Q: What does r²SCAN on HSE06 geometries give for a nearest-neighbor Zn_{Si}–Cu_{i} pair in Si-I (charge 0, spin 1/2, about Cs symmetry, nucleus: Si with 3 Si at 2.34 to 2.36 Å, 1 Cu at 2.53 Å and 1 Zn at 2.55 Å, with the most spin, mean of 2 alike)?
A: The net unpaired spin inside the atomic Voronoi polyhedron is 0.139 electrons.

Task: estimate the PBEsol on HSE06 geometries result for a vacancy of Hf in monoclinic HfO2 in P21/c (charge +1, spin 1/2, about C1 symmetry, nucleus: Hf with 7 O at 2.04 to 2.22 Å, 2.22 Å from the atom with the most spin) (remark: a lower, rearranged state exists; the state is in doubt).
Answer: net unpaired spin inside the atomic Voronoi polyhedron -0.004 electrons

Task: estimate the r²SCAN on HSE06 geometries result for a nearest-neighbor B_{Si}–Sn_{Si} pair in α-quartz SiO2 in P3221, #154 (charge 0, spin 1/2, about C1 symmetry, nucleus: Si with 4 O at 1.60 to 1.62 Å, 3.44 Å from the atom with the most spin).
Answer: net unpaired spin inside the atomic Voronoi polyhedron 0.000 electrons

Q: What does DD-PBE0 on HSE06 geometries give for H_{i} in hafnon (HfSiO4) (charge 0, spin 1/2, about C2 symmetry, nucleus: Si with 4 O at 1.63 to 1.64 Å, 1.91 Å from the atom with the most spin, mean of 2 alike) (remark: this charge is never the stable one)?
A: The net unpaired spin inside the atomic Voronoi polyhedron is 0.001 electrons.

Q: What does hybrid DFT (HSE06) give for a nearest-neighbor V_{C}–V_{C} pair in 4H-SiC in P63mc, #186 (4H polytype, charge +1, spin 1/2, on the hexagonal site of C and the quasi-cubic site of C, about Cs symmetry, nucleus: Si with 4 C at 1.88 to 1.90 Å, 3.05 Å from the atom with the most spin, mean of 2 alike)?
A: The net unpaired spin inside the atomic Voronoi polyhedron is 0.015 electrons, the spin-up minus spin-down s occupation in the atom's PAW sphere is 0.002 electrons, the site-projected net spin of p character (PAW sphere) is 0.006 electrons and the d-projected spin magnetization within the atom's PAW sphere is 0.003 electrons.

Task: estimate the r²SCAN on HSE06 geometries result for Au_{i} in β-Si3N4 (charge 0, spin 1/2, about C3h symmetry, nucleus: Au with 9 N at 2.54 to 2.88 Å and 3 Si at 2.70 Å, part of the defect and with the most spin).
Answer: net unpaired spin inside the atomic Voronoi polyhedron 0.429 electrons

Q: What does hybrid DFT (HSE06) give for a nearest-neighbor F_{O}–V_{O} pair in ordered Hf0.5Zr0.5O2 in Pc, #7 (polar orthorhombic phase, Hf and Zr in alternate (001) planes, charge 0, spin 1/2, on the O site with 2 Hf and 1 Zr at a mean 2.11 Å and the O site with 2 Hf and 2 Zr at a mean 2.19 Å, about C1 symmetry, nucleus: F with 2 Hf at 2.19 to 2.28 Å, 1 Zr at 2.31 Å and 1 O at 2.50 Å, part of the defect, 5.12 Å from the atom with the most spin)?
A: The net unpaired spin inside the atomic Voronoi polyhedron is 0.006 electrons.

Task: estimate the r²SCAN on HSE06 geometries result for a nearest-neighbor B_{Ge}–H_{i} pair in zinc-blende Si0.5Ge0.5 (an ordered alloy, charge -1, spin 1/2, about C3v symmetry, nucleus: Si with 1 B at 2.05 Å and 3 Ge at 2.40 to 2.44 Å, 4.05 Å from the atom with the most spin, mean of 3 alike) (remark: this charge is never the stable one; probably depends on the cell's size).
Answer: net unpaired spin inside the atomic Voronoi polyhedron 0.009 electrons

Q: What does PBEsol on HSE06 geometries give for Cu_{Ti} in anatase TiO2 in I41/amd, #141 (charge -2, spin 1/2, about C2v symmetry, nucleus: Cu with 6 O at 1.95 to 2.32 Å, part of the defect and with the most spin)?
A: The net unpaired spin inside the atomic Voronoi polyhedron is 0.604 electrons.